Simulation summary

| Compound | Space group | Case | Functional | Work function φ [eV] |
|---|---|---|---|---|
| (11-20) In2Au4MgCa surface | R-3m, #166 | 7.1 Å film | DFT-HSE06 | 3.99 |
| (110) BiAu surface | Fm-3m, #225 | 18.6 Å film | r2SCAN+SOC | 4.46 |
| (10-10) SnIn5 surface | R32, #155 | 9.9 Å film | DFT-PBEsol | 3.99 |
| (100) CuRhScSi2 surface | I-4m2, #119 | 3.8 Å film | DFT-PBEsol | 4.45 |
| (100) Al5Ti2 surface | C2/m, #12 | 5.7 Å film | DFT (LDA) | 3.43 |
| (100) CuCoTi6 surface | I4/mmm, #139 | 8.4 Å film | DFT-PBEsol | 4.02 |
| Au8Pd2Y | - | slab cut parallel to the (100) plane, about 7 Å thick (on the ordered crystal's own axes), with Ag for the outermost Au | MVS | 4.36 |
| Ti3Se2 | I4/mmm, #139 | 2D form, 1 layer | r2SCAN+D3(BJ) | 4.27 |
| Sr3Al2Ge2 | Immm | (010) surface, 7.2 Å film | DFT-PBEsol | 3.31 |
| (101) Mo4Ta3 surface | I4/mmm, #139 | 9.5 Å film | DFT-r2SCAN | 3.67 |
| Ga2Mg | - | slab cut parallel to the (0001) plane, about 10 Å thick, with Sn for the outermost Ga | TASK | 4.42 |
| AgCu2Al | P4mm | (110) surface, 4.3 Å film | DFT-HSE06 | 4.51 |